{"compound": "ordered MnHgSe0.5Te1.5", "space_group": "P3m1", "method": "rev-vdW-DF2", "remark": "not the ground state", "DOS within ~0.2 eV of EF [states/eV per atom]": 0.161, "spin polarization P close to the Fermi level [%]": -41.20, "largest single-site spin moment (m_max) [μ_B]": 4.266}
{"compound": "Er2SbO2", "space_group": "I4/mmm", "system": "on the lattice of La2SbO2", "method": "DFT (PBEsol)", "theoretical band gap Eg [eV]": 0.00}
{"compound": "ZnSbSe", "space_group": "Pmn21", "method": "DFT (PBEsol)", "vL (polycrystal) [km s⁻¹]": 3.590, "transverse sound velocity vt of the polycrystalline aggregate [km s⁻¹]": 1.663, "Debye temperature ΘD from the average sound velocity [K]": 197.4}
{"compound": "KTlGe", "space_group": "P-6m2", "method": "PBEsol+D3(BJ)", "ΔEf [eV atom⁻¹]": -0.03}
{"compound": "BiSbSTeSe", "space_group": "Cm", "method": "rVV10", "ΔEf [eV atom⁻¹]": -0.28}
{"compound": "GeO2", "space_group": "Pna21", "system": "+1% uniaxial strain along [100]", "method": "SevenNet-0 (machine-learned potential)", "total energy per atom referenced to zero strain [meV per atom]": 0.222, "uniaxial stress (tension positive) [GPa]": 0.443}
{"compound": "Cs4KCuO2Te", "space_group": "P4/mmm", "method": "MACE-MPA-0+D3(BJ) (machine-learned potential)", "lowest q = 0 optical phonon frequency ν_opt (minus sign if imaginary) [cm⁻¹]": 27.51}
{"compound": "In5NP2As2", "space_group": "R3m", "system": "at 4 GPa", "method": "DFT (PBEsol)", "remark": "without LO-TO splitting", "top zone-centre optical mode [cm⁻¹]": 516}
{"compound": "SrRhGa", "space_group": "P4/nmm", "method": "DFT-LDA", "cell volume per atom [Å^3/atom]": 22.2}
{"compound": "Li2MgTiSe4", "space_group": "I-4", "method": "DFT (PBEsol)", "direction-averaged hole mass mh (harmonic mean) [m0]": 1.168, "GH [GPa]": 9.70, "Hill-averaged Young's modulus [GPa]": 26.48, "elastic tensor component C11 [GPa]": 43.11, "elastic tensor component C12 [GPa]": 25.71}
{"compound": "Sc2ZrIn", "space_group": "P4/mmm", "method": "DFT (PBEsol)", "DOS within ~0.4 eV of EF [states/eV per atom]": 0.963}
{"compound": "Ba2Al3GaSe8", "space_group": "Pm", "method": "DFT (r2SCAN)", "ΔEf [eV atom⁻¹]": -1.47}